Computed values

Q: What does HSE06 give for a nitrogen–gallium divacancy (v(N)–v(Ga)) in GaN (charge -1, spin 1/2, about C1 symmetry, nucleus: Ga with 4 N at 1.93 to 1.95 Å, 1.93 Å from the atom with the most spin) (remark: the isotropic part lacks core polarization)?
A: The ⁶⁹Ga isotropic hyperfine coupling is -95.7 MHz and the Ga-69 dipolar hyperfine constant A_dip (A∥ = A_iso + 2A_dip) is 3.37 MHz.